LDA on r²SCAN+rVV10 geometries gives the short-circuited TiN(111)/Pca2_1-Hf₀.₅Zr₀.₅O₂(001)/TiN(111) heterostructure with each electrode terminated by its Ti plane (8 cation planes thick, ordered alloy, rock-salt TiN strained to fit the film, abrupt single-domain model, polarization counted from cubic fluorite, with La in place of all the outermost cations and 1/2 O removed for each outermost cation at its top interface) (remark: not checked against measurements; sensitive to spin; such voltages were far off in lab checks, mostly with the wrong sign) an internal bias voltage at zero displacement field (top minus bottom electron barrier height) of 0.81 V. HSE06 at r²SCAN's lattice predicts that Hf on Al's site next to interstitial H in rhombohedral LaAlO3 (space group R-3c) (charge 0, C1 symmetry, local vibrational mode: the highest of 3 found about its light atoms, mainly a stretch of Hf-H) has a harmonic frequency ω of 1646 1/cm. DFT (r2SCAN) gives B3-type ZnO with Mn at 33.3% cation-site occupancy (fully relaxed Zn₃₂Mn₁₆O₄₈ supercell, one special quasi-random structure) (remark: the same calculation in HSE06 missed its lab check; an electronic state is unsure; a structure has almost no gap, so the k-mesh may be too coarse) a calculated electronic band gap (counting any defect levels) of 0.0 eV. PBEsol at r²SCAN's lattice predicts that Naᵢ in alpha-quartz SiO₂ (+1 charge state, C1 symmetry, close to C2) has an average distance between the defect Na atom and 2 neighboring O atoms of 2.170 angstrom. harmonic transition-state theory on RPBE//rev-vdW-DF2 gives the reaction MoOCl3* → MoOCl2* + Cl* on Mo(110) precovered with 10.7 Si per nm² (1.12 nm² cell) (remark: may be too fast, as any rise to the separated fragments isn't counted) a base-10 logarithm of the reactive sticking coefficient at 300 °C of -1.1. DFT (r2SCAN) gives a Ga atom (bonded to 4 O; 3.63 Å from the defect) at an O vacancy with one H 2.6 Å away (charge -1; as H on metal; the missing O was bonded to 1 In, 1 Ga and 2 Zn; the metals nearest to the vacant site are Ga at 1.6 Å, In at 1.7 Å, Zn at 2.2 Å, Zn at 2.3 Å and Zn at 3.6 Å) in amorphous In-Ga-Zn oxide (In:Ga:Zn = 2:1:1) (remark: such values missed their lab check; a learned potential made the glass; metals trap two of the electrons, and in HSE06 such forms are almost never as stable as charge +1) a gallium-71 quadrupolar coupling C_Q of 12.3 MHz and an asymmetry parameter η of the electric field gradient tensor of 0.66. transition-state theory with Eckart tunneling on CCSD(T)//ωB97X-D3(BJ) gives the gas-phase formation of Sn(CH₃)₂F₂ and CH₄ from Sn(CH₃)₃F and HF by protonolysis (remark: the same calculation in ωB97M-V missed its lab check on rates; its basis overbinds saddles with such heavy atoms, so the barrier is probably too low) a log10 of the high-pressure-limit rate constant (cm³ molecule⁻¹ s⁻¹) at 100 °C of -24.6, a log10 of the high-pressure-limit rate constant (cm³ molecule⁻¹ s⁻¹) at 200 °C of -22.2, a log10 of the high-pressure-limit rate constant (cm³ molecule⁻¹ s⁻¹) at 300 °C of -20.6 and a log10 of the high-pressure-limit rate constant (cm³ molecule⁻¹ s⁻¹) at 400 °C of -19.4. LAK ΔSCF on r²SCAN geometries predicts that a Ga atom (neighbours O at 1.82, 1.86 and 1.93 Å; H at 1.55 Å; nearest metal Ga at 3.20 Å; 1.55 Å from the defect) at an O vacancy with one H 3.9 Å away (charge -1; as H on metal; the missing O was bonded to 2 Ga and 1 Zn; the metals nearest to the vacant site are Zn at 1.2 Å, Ga at 1.8 Å, Ga at 2.2 Å, Zn at 3.1 Å and Zn at 3.6 Å) in non-crystalline In–Ga–Zn oxide with [In]:[Ga]:[Zn] = 1:3:2 (remark: not checked against measurements; a learned potential made the glass; metals trap two of the electrons, and in HSE06 such forms are almost never as stable as charge +1; includes a lasting rearrangement of the glass; without the cell's charged background, about 0.2 eV higher per unit of positive charge) has a XPS chemical shift ΔEb of the Ga 2p level relative to its mean in the defect-free film of -0.39 eV. DFT (r2SCAN) gives an In atom (bonded to 5 O and 1 H; to 5 O without the defect; 1.93 Å from the defect) at an O vacancy holding one H (charge +1; as H on metal; the missing O was bonded to 1 In and 2 Ga; nearest metals Ga at 1.8 Å, In at 1.9 Å, Ga at 2.8 Å, Ga at 3.3 Å and Ga at 3.4 Å) in non-crystalline In–Ga–Zn oxide with [In]:[Ga]:[Zn] = 2:3:1 (remark: not checked against measurements; a learned potential made the glass; without the cell's charged background, about 0.2 eV higher per unit of positive charge; with the core hole its sign may differ) an initial-state In 1s binding energy relative to the average for indium in the defect-free film of 0.41 eV and an initial-state In 1s core-level binding energy shift relative to the same atom in the defect-free structure of 0.49 eV. harmonic transition-state theory on rev-vdW-DF2 predicts that CH₃CH₂OH(a) → CH₃CH₂O(a) + H(a) on Ru(0001) precovered with 1.3 2,4-dimethylpentadienyl/nm² (1.59 nm² cell, dmpd: 2,4-dimethylpentadienyl) (remark: this method missed its lab check on clean surfaces' barriers) has a log10(k1/s⁻¹), forward step, T = 200 °C of 8.7, a log10(k1/s⁻¹), forward step, T = 300 °C of 9.4, a log10(k1/s⁻¹), forward step, T = 400 °C of 9.9 and a lg(k_rev/s⁻¹) at 300 °C, site-normalised, unit coverages of 3.3. rev-vdW-DF2 gives the reaction Al(CH3)(Cp)* → Al(CH3)* + (Cp)* on Al-terminated NiAl(100) (remark: this method missed its lab check; an adsorbate's ring lies on the surface, and has nearly left its metal; no saddle, as the path falls straight to the products) a peak energy of the proposed reaction pathway with respect to the adsorbed reactant of 0.07 eV. ωB97M-V/C-PCM//B3LYP-D4 predicts that water-induced Si–H bond rupture in SiH(GeH₃)(OH)–H, a cluster model for SiGe, in aqueous solution (3 additional explicit water molecules, pure water, direct pathway without an adduct, not the lowest path found) (remark: this method missed its lab check) has a Gibbs energy of activation at 25 °C taken as the largest increase from the reactants or any preceding minimum of 118.0 kJ/mol. hybrid DFT (HSE06) gives Ag(Zr) in m-ZrO₂ (charge 0, spin 1/2, about C1 symmetry, nucleus: O with 3 Zr at 2.08 to 2.18 Å and 1 O at 2.36 Å, 2.36 Å from the atom with the most spin) (remark: a lower, rearranged state exists) a ¹⁷O isotropic hyperfine coupling constant of -35.8 MHz, an A_dip(¹⁷O) (A∥ = A_iso + 2A_dip) of -29.6 MHz, a ¹⁷O quadrupole coupling constant of -2.36 MHz, a ηQ of 0.38, a Voronoi atomic spin population ρ of 0.176 electrons and a PAW-sphere s spin population of the atom of 0.006 electrons. hybrid DFT (HSE06) predicts that Be on Ga's site next to Ca on Ga's site in wurtzite GaN (space group P63mc) (charge -1, spin 1/2, about C1 symmetry, nucleus: Ga with 4 N at 1.92 to 1.96 Å, 1.96 Å from the atom with the most spin) (remark: the isotropic part lacks core polarization) has a gallium-69 hyperfine parameter along the principal axis of weakest coupling of -93.8 MHz, an intermediate-magnitude principal value of the ⁶⁹Ga hyperfine tensor of -95.5 MHz and a gallium-69 hyperfine parameter along the principal axis of strongest coupling of -98.7 MHz. hybrid DFT (HSE06) predicts that N substituting for O near the a-HfO₂/a-InGaZn₄O₇ interface (distance to interface 2 = 5.5 Å, in a-HfO₂, Hf coordination number 4) (remark: one site in one model; this method missed its lab check) has an A_iso(14N) of the atom with the highest spin population, q = +3 of 23.8 MHz. DFT (r2SCAN) predicts that a struck Si lattice atom in SiC (space group No. 186) (polytype 4H, PKA site: one of the inequivalent sites, coordination: 4 C, cell: 192 atoms, 0 K, recoil angle: ~3° to [0001] and 3° to a bonded neighbor's direction, impact parameter: 0.1 Å to C at 1.9 Å along the recoil axis, recoil energy: 61.6 eV, one trajectory) (remark: not checked against measurements) has a maximum potential energy along the trajectory relative to the perfect crystal of 46.61 eV. BEEF-vdW + harmonic transition-state theory on rescaled rev-vdW-DF2 geometries and vibrations gives outdiffusion of fluorine at the ScSi(010) surface with Sc termination (axes c < a < b, weakest-bound atom of a 10.3 F atoms/nm² adlayer (6 per cell), others kept on the surface, from its most stable site 2.15–4.3 Å deep to its most stable site within 2.15 Å below the surface) (remark: not checked against measurements; a whole plane shifted sideways, so it may depend on the slab's size; the saddle leads to a state with a displaced host atom; the saddle leads to a state with another adatom moved) a log10 k (k in s⁻¹) at 200 °C of 1.7, a log10 k (k in s⁻¹) at 300 °C of 3.7 and a log10 k (k in s⁻¹) at 400 °C of 5.1. DFT (PBEsol) gives the band of the antisymmetric Al-O stretch of OH bonded to two Al (mixed with the bend of OH bonded to two Al; one mode per cell) at the reacting site before the step O-H* + (O)2HfCl2* → (O)3HfCl* + HCl (earlier: HfCl4 binds at O-H and loses Cl as HCl, then the grafted group loses Cl as HCl to another O-H) on hydroxylated (0001) surface of α-Al₂O₃ at a bridging OH coverage of 15.3 nm⁻² (simulation cell of 1.4 nm²) (remark: not checked against measurements; less sure, as it couples to atoms that were held; rough, from few k-points) an IIR per cell (in-plane, x + y) of 210 km/mol. PBE0-D3(BJ)//ωB97X-D3(BJ) predicts that the gas-phase metathesis reaction Rh(C5HF6O2)(CO)₂ + AlH(CH₃)₂ ⟶ RhH(CO)₂ + Al(C5HF6O2)(CH₃)₂ (hfac: hexafluoroacetylacetonate) (remark: not checked against measurements) has an enthalpy of the singlet transition state for step 2 of 2 relative to the separated reactants at 298 K of -120.1 kJ/mol. r²SCAN molecular dynamics gives one impact of a neutral 50 eV Ar atom on fluorinated monoclinic HfO2(-111), with 18.3 F per nm², after adding 6.1 HF per nm² (normal incidence, aim point 0.1 Å from the highest-lying Hf, line–atom distances 1.11 Å (F, 1.6 Å above top) and 1.72 Å (F, 1.2 Å above top), 0 K slab) (remark: not checked against measurements; the total energy wasn't well conserved; one trajectory, not a mean) a kinetic energy of the scattered Ar of 11.17 eV, a final-to-initial energy ratio of scattered Ar of 22.3 %, a kinetic energy of the HF ejected from the front (the lower of its 2 distinct values) of 0.58 eV, a kinetic energy of the HF ejected from the front (the higher of its 2 distinct values) of 2.77 eV, a rotational and vibrational kinetic energy of the HF ejected from the front (as it comes clear, the lower of its 2 distinct values) of 0.51 eV and a rotational and vibrational kinetic energy of the HF ejected from the front (as it comes clear, the higher of its 2 distinct values) of 0.75 eV. RPBE gives S diffusion along the coincidence interface of Ir(111) with bcc Ta(110) (6:5 interface supercell, azimuthal rotation 19.5°, misfit strain of 0.8% and -1.3% taken up by Ta) (remark: the same calculation in r2SCAN missed its lab check; an idealized interface; metastable, as the host can rebuild around the defect; the defect probably lies lower away from the interface) an excess energy of interstitial or interstitialcy S over the most favorable S state there of 0.00 eV. optB88-vdW//rev-vdW-DF2 predicts that the reaction Ni(EtCp)2(g) + 2 SiH4(g) → NiSi2(s) + 2 cyclo[C(CHCH3)CHCHCHCH](g) + 5 H2(g) (remark: this method missed its lab check, putting depositions too far uphill) has a ZPE-uncorrected reaction energy (electronic energies only) of 0.26 eV, a ΔrG at 200 °C, pi = 1 bar for every gas of -2.47 eV, a ΔrG at 300 °C, pi = 1 bar for every gas of -2.95 eV and a ΔrG at 400 °C, pi = 1 bar for every gas of -3.45 eV. r²SCAN+rVV10 predicts that antipolar orthorhombic Pbca Hf₀.₅Zr₀.₅O₂ with cation fractions of 6.25% lanthanum and 6.25% tantalum (film constrained in plane to the (001) net of the polar phase, biaxially strained by 0%, own lowest-energy orientation, alloy modeled by one Hf₁₄Zr₁₄La₂Ta₂O₆₄ SQS) (remark: not checked against measurements) has a calculated electronic band gap (counting any defect levels) of 4.1 eV. LAK on r²SCAN geometries predicts that a Ga atom (bonded to 4 O; to 5 O without the defect; 2.42 Å from the defect) at an O vacancy holding two H (charge 0; as two H on metals; the missing O was bonded to 3 Ga and 1 Zn; nearest metals Ga at 1.7 Å, Ga at 2.0 Å, Ga at 2.4 Å, Zn at 2.7 Å and Ga at 3.5 Å) in non-crystalline In–Ga–Zn oxide with [In]:[Ga]:[Zn] = 1:4:1 (remark: such values missed their lab check; a learned potential made the glass) has a gallium-71 quadrupolar coupling C_Q of 13.5 MHz. r²SCAN+rVV10//rev-vdW-DF2 predicts that TaCl₅ adsorbed on Al-terminated Al₃Ta(110) precovered with 4.3 I per nm² (A = 1.4 nm²) (remark: the same calculation in rev-vdW-DF2 missed its lab check on clean surfaces) has an energy of adsorption (negative = exothermic) of -0.78 eV. r²SCAN+rVV10 predicts that a C atom (in C9H17HfN2; bonded to 3 H and N; one of 4 alike) of reacted HfCp(NMe2)3 (split into C9H17FHfN2 (with F from the slab, with no bond to the surface) and C2H6N (on Si)) on Si(100)-(2×1):F with F–Si–Si–F dimers (adsorption density 0.85 nm⁻²) (remark: other products may be lower) has a shortest C–H bond length of 1.09 angstrom, a largest bond length d(C–H) of 1.10 angstrom, a C–N bond length of 1.44 angstrom and a height z (z = 0 at the top heavy atom of the adsorbate-free surface) of 2.9 angstrom. r²SCAN+rVV10 gives the reaction Zn-O + H2 → Zn-H + H-O of one molecule with one Zn-O bond in amorphous-phase InGaZnO₄ (at one typical 2.05 Å bond of the attacked ZnO5 unit, leaving-group O attached to 2 In and 2 Zn, its other bonds at 94°, 101° and 118° to this one) (remark: a learned potential made the glass; reducing the cations instead may be far more favourable) a calculated Eg(Γ) at the transition state of 1.48 eV and a calculated product-state energy gap of the cell at the Gamma point of 1.45 eV. r²SCAN+rVV10 with HSE06 band edges predicts that B(Te) in Bi₃SbTe₆ (space group No. 166) (alloy with ordered site occupancy, 3a crystallographic site with 6 adjacent bismuth atoms, 3.26 Å away on average) (remark: a further charge may be stable; this method missed its lab check) has a most positive thermodynamically stable charge state of 5 e and a lowest thermodynamically stable charge state of -3 e. hybrid DFT (HSE06) gives the N(O)–Ge(Y) complex in cubic Y₂O₃ (space group No. 206) (charge -1, spin 1/2, on the Y site with 6 O at a mean 2.28 Å, about C1 symmetry, nucleus: O with 3 Y at 2.19 to 2.20 Å, 2.9 Å from the atom with the most spin) (remark: this charge is never the stable one) a p-projected spin magnetization within the atom's PAW sphere of 0.024 electrons. RPBE on rescaled r²SCAN geometries predicts that F trapped at a vacancy of Ti in TiB2 (space group P6/mmm) (F next to 1 B, including the vacancy's formation, F taken from F2 gas, removed Ti referred to the pure element) (remark: not checked against measurements) has a solution energy without ZPE correction of 6.02 eV and a dissolution energy with r2SCAN zero-point correction of 6.06 eV. PBE0-D3(BJ)//ωB97X-D3(BJ) gives the gas-phase protolysis Cu(iPr-amd) + (CH3)3CNH2 → Cu((CH3)3CNH) + HiPr-amd (HiPr-amd: N,N'-diisopropylacetamidine, iPr-amd: N,N'-diisopropylacetamidinate) (remark: the same calculation in ωB97M-V missed its lab check on activation energies; the saddle lies below the separated products) an activation enthalpy at 298 K relative to the separated reactants on the singlet surface of -95.5 kJ/mol. DFT (r2SCAN) gives Br_S-doped cubic ZnS (F-43m) at 6.25% S-site occupancy (1.6×10^21 cm^-3) (periodic neutral impurities, r2SCAN lattice of the undoped host, spin-orbit coupling neglected) (remark: not checked against measurements) a number of free electrons per dopant atom of 1.